DFT results

[PET-OMat-S (machine-learned potential)] MgZn₃Se₂Te₂ (P3m1): polycrystalline shear modulus in the Voigt-Reuss-Hill approximation = 19.32 GPa, E_VRH = 50.61 GPa, elastic tensor component C11 = 71.81 GPa, elastic tensor component C12 = 33.13 GPa, elastic tensor component C13 = 25.34 GPa, elastic tensor component C33 = 87.98 GPa
[MACE-MPA-0 (machine-learned potential)] MgCdAl₄O₈ (F4̄3m): polycrystalline shear modulus in the Voigt-Reuss-Hill approximation = 74.37 GPa, E_VRH = 195.4 GPa, elastic tensor component C11 = 228.7 GPa, elastic tensor component C12 = 148.4 GPa, elastic tensor component C44 = 112.2 GPa